Relaxed structures from a DFT study of interstitial Ag at the S core of the 30° Shockley partial in ZnS (F-43m)

They can include metastable forms and reference structures, such as a clean host or a free molecule. Learned potentials proposed many of the starting structures, and made any amorphous part.

The defect in the dipole's cell (AgS288Zn288, charge +3), relaxed in r2SCAN:
577
Lattice="20.4859 -18.6917 0.9476 19.2474 18.6917 -1.1336 0 0 15.2456" pbc="T T T"
S 10.451 8.915 -0.54
Zn 25.891 9.731 -0.539
S 12.683 12.041 -0.454
S 25.877 12.051 -0.507
S 14.911 5.811 -0.384
S 21.548 5.824 -0.36
Zn 17.118 6.588 -0.354
Zn 23.73 6.62 -0.424
S 17.094 8.923 -0.392
S 23.704 8.942 -0.448
Zn 12.664 9.69 -0.449
Zn 19.295 9.704 -0.393
S 19.299 12.04 -0.378
Zn 14.9 12.805 -0.386
Zn 21.496 12.827 -0.412
Zn 21.615 3.499 -0.272
S 21.535 15.163 -0.35
Zn 17.166 15.939 -0.303
S 24.015 -0.408 -0.072
Zn 19.607 0.385 -0.091
Zn 26.146 0.435 -0.103
S 21.998 -3.506 0.092
Zn 17.565 -2.733 0.084
Zn 24.196 -2.746 0.119
S 26.524 -6.608 0.249
S 15.376 -3.514 0.152
S 28.744 -3.447 0.225
S 10.842 -0.487 0.165
Zn 28.731 -5.83 0.318
Zn 10.993 -2.772 0.336
S 13.257 -6.644 0.351
Zn 8.826 -5.891 0.51
S 8.795 -3.556 0.547
Zn 30.983 -2.774 0.543
Ag 8.13 -0.373 0.529
S 35.433 -3.542 0.627
Zn 4.483 -2.74 0.726
S 31.176 -0.398 0.808
S 37.771 -0.411 0.761
Zn 35.6 0.389 0.803
S 4.608 -0.399 0.852
Zn 2.422 0.405 0.912
S 35.751 2.718 0.983
Zn 4.852 3.506 1.127
Zn 31.469 3.601 1.112
S 31.447 5.898 1.177
Zn 29.249 0.626 1.319
S 29.254 2.871 1.349
Zn 7.138 6.567 1.306
S 9.452 2.661 1.42
S 11.59 5.822 1.447
Zn 27.02 6.676 1.351
S 27.009 8.985 1.358
Zn 24.786 12.825 1.414
Zn 11.662 3.495 1.518
S 24.851 5.851 1.479
Zn 13.804 6.593 1.514
Zn 20.437 6.604 1.544
S 13.782 8.932 1.466
S 20.406 8.934 1.511
Zn 15.992 9.701 1.511
Zn 22.598 9.72 1.464
S 16.003 12.041 1.52
S 22.593 12.049 1.485
Zn 18.209 12.82 1.533
S 16.12 2.714 1.62
S 22.731 2.712 1.642
Zn 18.319 3.494 1.644
Zn 24.885 3.536 1.559
S 18.242 5.822 1.558
S 18.255 15.159 1.595
Zn 20.458 15.958 1.57
S 14.126 -0.403 1.829
S 20.717 -0.403 1.828
S 27.317 -0.387 1.83
Zn 16.317 0.392 1.801
Zn 22.89 0.39 1.816
S 23.111 -15.957 2.038
S 18.677 -3.506 1.997
S 25.351 -3.494 2.043
Zn 14.268 -2.731 2.048
Zn 20.871 -2.735 1.985
Zn 18.71 -15.171 2.063
S 25.393 -12.851 2.142
S 18.766 -12.841 2.131
Zn 20.971 -12.053 2.112
S 20.987 -9.718 2.126
Zn 23.193 -8.947 2.139
S 16.551 -6.612 2.139
S 23.183 -6.606 2.096
Zn 18.748 -5.839 2.088
Zn 25.389 -5.847 2.138
Zn 27.56 -2.754 2.092
Zn 9.991 0.474 2.123
Zn 14.41 -12.038 2.21
S 27.631 -9.767 2.218
S 14.388 -9.721 2.244
Zn 16.587 -8.941 2.164
S 29.844 -6.611 2.241
S 12.098 -3.56 2.214
Zn 29.833 -8.974 2.299
Zn 12.143 -5.885 2.255
Zn 9.963 -8.95 2.372
S 9.941 -6.629 2.405
Zn 32.068 -5.876 2.394
S 32.105 -3.517 2.451
Zn 7.732 -2.777 2.535
Zn 34.345 -2.766 2.535
S 5.546 -3.537 2.619
S 34.483 -0.419 2.698
Zn 32.351 0.429 2.735
Zn 38.879 0.397 2.67
S 1.328 -0.394 2.809
Zn 5.705 0.431 2.791
S 7.823 -0.476 2.885
Zn 34.698 3.528 2.898
S 5.982 2.742 3.038
S 32.486 2.739 3
Zn 30.349 6.675 3.094
S 8.246 5.791 3.236
S 28.142 5.925 3.245
Zn 8.244 3.435 3.256
Zn 28.117 3.636 3.266
Zn 10.455 6.588 3.337
S 10.457 8.94 3.274
Zn 25.897 9.746 3.275
S 25.891 12.065 3.307
S 14.931 5.832 3.431
Zn 23.735 6.63 3.388
S 17.105 8.936 3.42
S 23.711 8.952 3.364
Zn 12.671 9.703 3.365
Zn 19.306 9.715 3.419
S 19.31 12.05 3.433
S 12.688 12.052 3.358
Zn 14.906 12.812 3.426
Zn 21.507 12.837 3.401
S 12.814 2.715 3.457
S 26.005 2.743 3.469
Zn 15.018 3.505 3.518
Zn 21.621 3.505 3.54
S 21.554 5.831 3.452
Zn 17.136 6.603 3.46
S 21.542 15.173 3.465
Zn 17.171 15.944 3.507
S 19.44 2.715 3.561
S 17.421 -0.395 3.724
S 24.014 -0.406 3.737
Zn 19.607 0.389 3.717
Zn 26.146 0.438 3.707
Zn 13.152 0.414 3.771
Zn 22.004 -15.166 3.942
S 21.999 -3.504 3.903
Zn 17.565 -2.725 3.892
Zn 24.197 -2.744 3.929
S 11.016 -0.456 3.935
S 19.793 -15.962 3.96
S 22.07 -12.833 4.012
Zn 17.684 -12.052 4.043
Zn 24.281 -12.056 4.039
S 24.307 -9.716 4.047
Zn 19.885 -8.945 4.032
S 19.86 -6.61 3.996
Zn 15.443 -5.839 4.043
Zn 22.061 -5.843 3.995
S 15.374 -3.506 3.954
S 28.744 -3.443 4.035
S 15.48 -12.841 4.104
S 17.683 -9.722 4.064
Zn 26.52 -8.955 4.103
S 26.523 -6.599 4.054
Zn 28.732 -5.825 4.127
Zn 11.007 -2.8 4.125
Zn 13.284 -8.949 4.155
S 13.253 -6.627 4.155
S 11.079 -9.706 4.264
Zn 8.846 -5.88 4.339
S 8.838 -3.563 4.406
S 35.438 -3.535 4.439
Zn 30.983 -2.772 4.353
Zn 4.487 -2.715 4.543
S 31.175 -0.396 4.618
S 37.778 -0.407 4.568
Zn 35.605 0.39 4.612
S 4.585 -0.378 4.667
Zn 2.41 0.419 4.725
S 35.753 2.719 4.794
Zn 4.837 3.534 4.924
Zn 31.469 3.601 4.921
S 31.449 5.898 4.982
Zn 29.247 0.627 5.128
Zn 7.116 6.624 5.1
S 9.435 2.694 5.2
S 29.254 2.872 5.158
Zn 27.022 6.68 5.162
S 27.013 8.989 5.169
Zn 24.798 12.849 5.224
Zn 11.648 3.491 5.325
S 11.592 5.827 5.255
S 24.853 5.855 5.29
Zn 13.804 6.598 5.325
S 13.786 8.938 5.277
S 20.414 8.943 5.323
Zn 15.996 9.706 5.322
Zn 22.606 9.731 5.276
S 16.007 12.045 5.332
S 22.606 12.061 5.297
Zn 18.214 12.825 5.343
S 16.142 2.723 5.442
Zn 24.887 3.539 5.37
S 18.252 5.832 5.373
Zn 20.445 6.614 5.357
S 18.258 15.163 5.406
Zn 20.461 15.963 5.381
S 22.734 2.715 5.454
Zn 18.335 3.504 5.46
S 20.719 -0.4 5.638
S 27.317 -0.385 5.64
Zn 9.757 0.402 5.635
Zn 16.36 0.401 5.637
Zn 22.891 0.391 5.626
S 14.189 -0.397 5.694
S 23.102 -15.944 5.847
S 18.676 -3.503 5.805
Zn 20.871 -2.732 5.795
Zn 18.713 -15.17 5.872
S 18.768 -12.84 5.942
S 25.384 -12.824 5.95
Zn 20.975 -12.054 5.921
S 20.99 -9.718 5.937
Zn 23.196 -8.947 5.95
S 16.552 -6.61 5.946
S 23.185 -6.604 5.908
Zn 18.749 -5.837 5.898
Zn 25.39 -5.845 5.948
S 25.351 -3.492 5.854
Zn 27.56 -2.752 5.903
Zn 14.286 -2.729 5.866
Zn 14.411 -12.035 6.019
S 27.624 -9.723 6.025
Zn 16.588 -8.939 5.973
S 12.115 -3.536 6.024
S 14.389 -9.718 6.05
Zn 29.836 -8.958 6.112
S 29.846 -6.598 6.053
Zn 12.15 -5.86 6.068
Zn 9.971 -8.953 6.185
S 9.959 -6.638 6.221
Zn 32.07 -5.87 6.207
S 32.106 -3.511 6.262
Zn 34.345 -2.762 6.346
Zn 7.762 -2.724 6.328
S 5.571 -3.513 6.424
S 34.481 -0.416 6.505
Zn 32.349 0.432 6.545
Zn 38.877 0.399 6.483
S 1.325 -0.39 6.624
S 7.805 -0.408 6.56
Zn 5.676 0.462 6.561
Zn 34.698 3.53 6.708
S 32.485 2.741 6.811
S 5.957 2.769 6.835
Zn 30.352 6.663 6.903
Zn 8.202 3.529 6.996
S 8.228 5.858 7.02
Zn 28.117 3.633 7.077
S 28.143 5.921 7.055
Zn 10.456 6.595 7.143
S 10.458 8.946 7.084
Zn 25.899 9.749 7.084
S 25.894 12.069 7.116
S 14.926 5.83 7.242
Zn 23.737 6.632 7.199
S 17.103 8.936 7.231
S 23.713 8.955 7.176
Zn 12.672 9.704 7.176
Zn 19.304 9.716 7.23
S 12.688 12.053 7.17
S 19.311 12.051 7.245
Zn 14.905 12.811 7.237
Zn 21.508 12.84 7.21
S 12.802 2.719 7.257
S 26.005 2.742 7.28
Zn 15.008 3.501 7.328
S 21.557 5.833 7.265
Zn 17.131 6.602 7.272
S 21.548 15.176 7.275
Zn 17.165 15.943 7.316
S 19.447 2.716 7.378
Zn 21.625 3.508 7.353
S 24.014 -0.407 7.549
Zn 19.623 0.391 7.538
Zn 26.146 0.436 7.518
S 10.933 -0.427 7.639
S 17.446 -0.398 7.553
Zn 13.065 0.419 7.569
S 21.998 -3.505 7.714
Zn 17.573 -2.727 7.708
Zn 24.196 -2.745 7.742
S 19.791 -15.96 7.773
Zn 22.001 -15.163 7.755
S 22.07 -12.83 7.826
Zn 19.886 -8.945 7.843
S 19.859 -6.609 7.807
Zn 22.061 -5.844 7.807
S 15.386 -3.511 7.772
S 28.745 -3.439 7.847
S 15.48 -12.838 7.915
Zn 17.685 -12.051 7.853
Zn 24.28 -12.052 7.857
S 17.683 -9.721 7.875
S 24.307 -9.711 7.863
Zn 26.516 -8.943 7.922
S 26.523 -6.589 7.869
Zn 15.45 -5.841 7.856
Zn 28.733 -5.82 7.941
Zn 10.998 -2.731 7.925
Zn 13.287 -8.951 7.964
S 13.26 -6.63 7.959
S 11.087 -9.722 8.07
Zn 8.849 -5.877 8.136
S 8.843 -3.557 8.192
S 35.434 -3.536 8.249
Zn 30.985 -2.77 8.166
Zn 4.496 -2.713 8.342
S 31.177 -0.395 8.43
S 37.766 -0.407 8.374
Zn 35.596 0.392 8.422
S 4.6 -0.374 8.463
Zn 2.417 0.416 8.538
Zn 8.965 0.418 8.513
S 35.75 2.72 8.605
Zn 4.83 3.528 8.74
Zn 31.47 3.6 8.734
S 31.448 5.897 8.798
Zn 29.248 0.626 8.941
S 9.317 2.709 8.903
Zn 7.111 6.628 8.918
S 29.254 2.871 8.97
Zn 27.021 6.671 8.972
S 27.011 8.979 8.976
Zn 24.794 12.841 9.031
Zn 11.579 3.425 9.102
S 11.564 5.782 9.06
S 24.852 5.849 9.101
Zn 13.776 6.572 9.133
S 13.774 8.918 9.088
S 20.408 8.937 9.134
Zn 15.984 9.693 9.133
Zn 22.6 9.726 9.086
S 15.999 12.035 9.142
S 22.601 12.056 9.108
Zn 24.887 3.534 9.182
S 18.244 5.825 9.184
Zn 20.438 6.608 9.168
Zn 18.204 12.817 9.152
S 18.247 15.156 9.215
Zn 20.447 15.955 9.184
S 16.129 2.713 9.251
S 22.734 2.711 9.267
Zn 18.323 3.496 9.27
Zn 16.334 0.391 9.44
Zn 22.894 0.389 9.442
S 14.161 -0.411 9.475
S 20.724 -0.404 9.458
S 27.317 -0.386 9.452
S 18.679 -3.507 9.623
Zn 20.872 -2.736 9.61
S 23.096 -15.946 9.66
Zn 18.71 -15.169 9.685
Zn 20.975 -12.053 9.736
S 23.185 -6.606 9.722
Zn 18.749 -5.84 9.711
S 25.351 -3.493 9.668
Zn 27.56 -2.753 9.716
Zn 14.274 -2.741 9.672
S 18.768 -12.838 9.754
S 25.382 -12.83 9.768
Zn 14.41 -12.035 9.83
S 20.99 -9.718 9.75
S 27.622 -9.719 9.842
Zn 16.587 -8.94 9.786
Zn 23.197 -8.948 9.767
S 16.551 -6.612 9.762
Zn 25.39 -5.847 9.767
S 12.103 -3.548 9.816
S 14.387 -9.718 9.863
Zn 29.836 -8.961 9.925
S 29.846 -6.599 9.865
Zn 12.151 -5.87 9.866
Zn 9.974 -8.979 9.986
S 9.964 -6.667 10.008
Zn 32.07 -5.871 10.019
S 32.106 -3.512 10.074
Zn 7.774 -2.766 10.11
S 5.571 -3.518 10.234
Zn 34.345 -2.764 10.158
S 7.843 -0.431 10.287
S 34.483 -0.417 10.32
Zn 38.855 0.401 10.288
S 1.298 -0.396 10.416
Zn 5.676 0.412 10.386
Zn 32.35 0.431 10.359
Zn 34.697 3.529 10.521
S 32.485 2.74 10.624
S 5.94 2.729 10.651
Zn 30.349 6.666 10.719
Zn 8.171 3.502 10.78
S 8.222 5.832 10.83
Zn 28.117 3.631 10.889
S 28.142 5.92 10.868
Zn 10.45 6.576 10.948
S 10.454 8.93 10.894
Zn 25.888 9.722 10.891
S 25.878 12.039 10.923
S 12.761 2.685 11.045
S 14.907 5.811 11.05
Zn 23.729 6.618 11.009
S 17.091 8.922 11.042
S 23.701 8.939 10.986
Zn 12.667 9.694 10.986
Zn 19.292 9.703 11.04
S 12.685 12.045 10.981
Zn 14.902 12.806 11.048
Zn 21.492 12.823 11.017
S 26.005 2.74 11.093
Zn 14.972 3.48 11.126
S 21.548 5.823 11.075
Zn 17.113 6.587 11.08
S 19.296 12.038 11.054
S 21.52 15.158 11.08
Zn 17.165 15.94 11.129
S 19.437 2.708 11.188
Zn 21.617 3.499 11.164
Zn 13.046 0.388 11.337
Zn 19.607 0.384 11.348
Zn 26.148 0.435 11.332
S 17.424 -0.402 11.363
S 24.017 -0.409 11.364
S 22 -3.507 11.528
Zn 17.563 -2.732 11.519
S 19.788 -15.96 11.585
Zn 21.999 -15.163 11.57
S 22.07 -12.831 11.641
S 19.859 -6.612 11.62
Zn 22.06 -5.846 11.62
S 15.373 -3.513 11.586
Zn 24.197 -2.747 11.555
S 15.479 -12.84 11.727
Zn 17.683 -12.052 11.666
Zn 24.285 -12.061 11.678
S 17.682 -9.723 11.688
S 24.308 -9.72 11.68
Zn 26.521 -8.959 11.749
Zn 19.885 -8.947 11.656
S 26.523 -6.602 11.686
Zn 15.44 -5.843 11.669
S 28.744 -3.444 11.66
S 11.025 -0.589 11.716
Zn 13.282 -8.952 11.775
S 13.249 -6.63 11.773
Zn 28.731 -5.826 11.755
Zn 11.03 -2.863 11.776
S 11.079 -9.717 11.89
Zn 8.847 -5.966 11.924
S 8.859 -3.658 11.945
Zn 30.983 -2.773 11.978
S 35.433 -3.54 12.061
Zn 4.463 -2.74 12.144
S 4.507 -0.399 12.232
S 31.177 -0.397 12.243
S 37.771 -0.409 12.193
Zn 35.6 0.389 12.238
Zn 9.083 0.45 12.153
Zn 2.347 0.422 12.334
S 35.75 2.718 12.418
Zn 31.468 3.6 12.547
Zn 4.84 3.506 12.563
S 31.447 5.897 12.611
S 9.331 2.686 12.689
Zn 29.249 0.625 12.754
S 29.253 2.871 12.783
Zn 7.132 6.57 12.759
Zn 27.018 6.669 12.784
S 27.006 8.976 12.79
Zn 24.764 12.788 12.84
Zn 11.592 3.417 12.912
S 11.562 5.772 12.87
S 24.849 5.847 12.913
Zn 13.774 6.566 12.945
S 13.771 8.911 12.899
S 20.395 8.923 12.945
Zn 15.98 9.689 12.945
Zn 22.588 9.702 12.897
S 22.573 12.029 12.917
Zn 24.885 3.532 12.994
S 18.233 5.815 12.992
Zn 20.428 6.595 12.978
S 15.996 12.031 12.954
Zn 18.203 12.814 12.966
S 18.248 15.153 13.029
Zn 20.45 15.952 13.002
S 16.109 2.706 13.054
S 22.731 2.709 13.077
Zn 18.309 3.487 13.078
S 14.132 -0.412 13.295
S 20.718 -0.406 13.266
S 27.318 -0.388 13.265
Zn 16.318 0.387 13.251
Zn 22.89 0.387 13.252
S 18.676 -3.508 13.432
Zn 20.87 -2.738 13.42
S 23.094 -15.95 13.476
Zn 18.71 -15.171 13.499
Zn 20.973 -12.055 13.549
S 23.183 -6.608 13.534
Zn 18.746 -5.841 13.522
S 25.352 -3.496 13.48
Zn 27.56 -2.755 13.528
Zn 14.27 -2.742 13.489
S 7.614 -0.619 13.543
S 25.389 -12.853 13.587
S 18.766 -12.84 13.566
Zn 14.409 -12.036 13.642
S 20.988 -9.72 13.562
Zn 23.194 -8.95 13.578
Zn 16.585 -8.942 13.597
S 16.548 -6.613 13.573
Zn 25.389 -5.85 13.578
S 27.628 -9.763 13.663
S 14.385 -9.72 13.673
Zn 29.832 -8.976 13.736
S 29.843 -6.613 13.677
Zn 12.146 -5.903 13.699
S 12.111 -3.586 13.688
Zn 9.964 -8.972 13.811
S 9.945 -6.655 13.845
Zn 32.066 -5.878 13.829
Zn 7.718 -2.935 13.818
S 32.105 -3.518 13.886
S 5.511 -3.579 14.036
Zn 34.343 -2.767 13.97
S 34.482 -0.419 14.132
Zn 5.594 0.4 14.146
Zn 38.868 0.396 14.111
Zn 32.35 0.43 14.171
S 1.314 -0.399 14.25
Zn 34.697 3.529 14.333
S 32.484 2.739 14.436
S 5.968 2.687 14.471
Zn 30.348 6.667 14.532
Zn 8.238 3.352 14.649
Zn 28.116 3.632 14.701
S 8.248 5.726 14.669
S 28.14 5.921 14.68
Zn 10.449 6.559 14.762
S 12.759 2.696 14.869
S 26.004 2.74 14.904
Zn 14.976 3.478 14.941
S 19.434 2.708 14.995
Zn 12.985 0.387 15.148
S 17.422 -0.403 15.165
S 19.79 -15.963 15.398
Zn 22 -15.167 15.388
S 19.857 -6.611 15.431
Zn 22.058 -5.845 15.43
S 15.477 -12.84 15.538
S 22.069 -12.835 15.452
Zn 17.682 -12.052 15.477
Zn 24.282 -12.064 15.486
S 17.68 -9.723 15.499
S 24.307 -9.723 15.488
Zn 19.882 -8.946 15.466
Zn 15.444 -5.846 15.481
Zn 13.285 -8.963 15.592
Zn 26.522 -8.966 15.553
S 11.078 -9.715 15.705
